Calculated properties

* Mo (molybdenum) in Im-3m, compressive loading in the [111] direction, uniaxial stress state: RPBE (remark: past the first instability in r2SCAN) compressive load per unit instantaneous area at 12% axial shortening 54.6 GPa, compressive load per unit instantaneous area at 14% axial shortening 69.4 GPa, compressive load per unit instantaneous area at 16% axial shortening 85.3 GPa, compressive load per unit instantaneous area at 18% axial shortening 103.0 GPa, compressive load per unit instantaneous area at 20% axial shortening 125.4 GPa, compressive load per unit instantaneous area at 22% axial shortening 154.9 GPa